According to BEEF-vdW, a (110)-oriented surface of pyrite-type SiN2 (7.9 Å film) has an electron affinity of 5.14 eV.
According to HSE06 hybrid DFT, a (11-20)-oriented surface of CsIBr2 (R-3m) (16.1 Å film) has an electron affinity of 3.65 eV.